When MnFeNi2 (space group I-4m2) is calculated with MEAM (force field) (remark: not the ground state), the single-crystal elastic constant C44 is 79.01 GPa, the isotropic Poisson ratio (VRH) is 0.338, the polycrystalline P-wave velocity is 5.516 km s⁻¹, the S-wave velocity of the polycrystalline material is 2.731 km s⁻¹ and the Debye temperature from elastic constants is 403.3 K.

We ran PET-OMAD-S (machine-learned potential) on Cu2Ru4Ta3Ti3 (space group P-3m1) and found that its single-crystal elastic constant C44 is 28.64 GPa, its isotropic Poisson ratio (VRH) is 0.403, its polycrystalline P-wave velocity is 4.770 km s⁻¹, its S-wave velocity of the polycrystalline material is 1.925 km s⁻¹ and its Debye temperature from elastic constants is 265.1 K.

We ran PET-OMAD-S (machine-learned potential) on MgS2SeZn2 (space group P3m1) and found that its single-crystal elastic constant C44 is 19.89 GPa.

When RuNiAgAl2 (space group I4mm) is calculated with PET-OMat-S (machine-learned potential), the single-crystal elastic constant C44 is 78.20 GPa, the isotropic Poisson ratio (VRH) is 0.291, the polycrystalline P-wave velocity is 5.516 km s⁻¹, the S-wave velocity of the polycrystalline material is 2.993 km s⁻¹ and the Debye temperature from elastic constants is 413.2 K.

We ran PBEsol on hexagonal WO3 (space group P6/mmm) and found that its single-crystal elastic constant C44 is 60.48 GPa.

We ran SevenNet-l3i5 (machine-learned potential) on Al2GaO6Sc (space group R3) and found that its single-crystal elastic constant C44 is 94.09 GPa, its highest zone-center phonon frequency of the computed cell is 685.1 1/cm and its ΔH_mix relative to GaAl3O6 (R3) and GaSc3O6 (R3) is 26.54 meV/atom.

We ran MACE-MPA-0 (machine-learned potential) on Al4CuIr (space group I422) and found that its single-crystal elastic constant C44 is 55.35 GPa.

When Ge2SiSn3 (space group P3m1) is calculated with PET-OMAD-S (machine-learned potential), the single-crystal elastic constant C44 is 21.94 GPa.

When GeSeSn2Te2 (space group P3m1) is calculated with PET-OMat-S (machine-learned potential), the single-crystal elastic constant C44 is 19.07 GPa, the isotropic Poisson ratio (VRH) is 0.265, the polycrystalline P-wave velocity is 2.909 km s⁻¹, the S-wave velocity of the polycrystalline material is 1.646 km s⁻¹ and the Debye temperature from elastic constants is 175.3 K.

We ran SevenNet-0 (machine-learned potential) on Co2FeMn (space group P4mm) and found that its single-crystal elastic constant C44 is 167.3 GPa, its isotropic Poisson ratio (VRH) is 0.380, its polycrystalline P-wave velocity is 7.550 km s⁻¹, its S-wave velocity of the polycrystalline material is 3.325 km s⁻¹ and its Debye temperature from elastic constants is 511.7 K.

We ran SevenNet-l3i5 (machine-learned potential) on C2SiW (space group R3m) and found that its single-crystal elastic constant C44 is 46.69 GPa and its isotropic Poisson ratio (VRH) is 0.365.

We ran MACE-MPA-0 (machine-learned potential) on ordered Si0.5Ge0.2Sn0.3 (space group R3m) and found that its single-crystal elastic constant C44 is 23.75 GPa, its isotropic Poisson ratio (VRH) is 0.328 and its theoretical Vickers hardness (Hv, empirical model) is 4.040 GPa.